compound	symmetry	case	method	remark	result
W$_2$VC$_2$Si	Amm2, no. 38	-	MACE-MPA-0 (machine-learned potential)	without LO-TO splitting	highest phonon wavenumber at q = 0 (without LO–TO splitting) 551 1/cm
D019 WCo$_3$	-	uniaxially strained by -2% along [0001]	r²SCAN	-	calculated VBM–CBM gap 0.00 eV
NaCl-type CrC	-	+0.8% (110) biaxial strain	SOGGA	-	electronic DOS in a window of about ±0.2 eV centered on the Fermi energy 1.086 states/eV per atom; Fermi velocity averaged over the Fermi surface 2.765 10⁵ m/s; spin polarization ratio near the Fermi energy 38.86 %; largest single-site spin moment (m$_{max}$) 0.768 μB; E$_{strain}$ 1.008 meV atom⁻¹; avg. in-plane stress (+ = tension) 3.322 GPa
TiGeO$_4$	I$\bar{4}$m2, no. 119	-2% (001) biaxial strain	SCAN+rVV10	-	V/N 10.8 A^3/atom
BaCa	P6$_3$/mmc, no. 194	lattice fixed to that of BaSr	r²SCAN	-	average distance from each atom to its closest neighbor 4.401 angstrom; avg. NN distance at the Ca site (12 neighbors) 4.417 angstrom
ScMnFe4	F-43m	-	PBEsol	-	E$_f$ -0.07 eV/atom
Sr$_2$CaBN$_3$	P4/mmm, no. 123	-	MACE-MPA-0 (machine-learned potential)	-	E$_f$ -1.03 eV/atom
HfNi$_4$Pt	F$\bar{4}$3m, no. 216	-	r²SCAN	-	electronic DOS in a window of about ±0.2 eV centered on the Fermi energy 0.906 states/eV per atom
LuZrPd$_2$Sb$_2$	P$\bar{3}$m1, no. 164	-	HSE06	-	electronic DOS in a window of about ±0.2 eV centered on the Fermi energy 0.376 states/eV per atom
Sr$_2$SeI$_2$	P$\bar{3}$m1, no. 164	-	LDA	-	CBM effective mass 0.50 m_0
KTlSeS	Ima2	+0.75% uniaxial strain along [010]	r²SCAN	-	min. optical phonon freq. at Γ (imag. as negative) 42.13 1/cm; orientationally averaged electronic relative permittivity ε$_r$,∞ 5.962; long-wavelength index of refraction (isotropic average) 2.442
Al$_2$S$_2$Te	I4$_1$md, no. 109	-	LDA	-	C$_{44}$ 23.65 GPa; highest Gamma-point phonon wavenumber of the calculated cell 482.0 1/cm; Poisson's ratio (Hill) 0.215; v$_L$ (polycrystal) 4.172 km s⁻¹; polycrystalline shear wave velocity 2.514 km s⁻¹; Debye temperature from elastic constants 286.9 K
Ti$_4$TaWAl$_6$	C2/m, no. 12	-	PBEsol	-	electronic DOS in a window of about ±0.4 eV centered on the Fermi energy 0.680 states/eV per atom
CdZn$_3$O$_4$	R3m, no. 160	-2.4% (11$\bar{2}$0) biaxial strain	HSE06	-	min. optical phonon freq. at Γ (imag. as negative) 42.09 1/cm
V2WMo	Fm-3m	-	r²SCAN	-	min. optical phonon freq. at Γ (imag. as negative) 191.1 1/cm
AgMgZnGaS4	I-4	-	PBEsol	-	incompressibility 70 GPa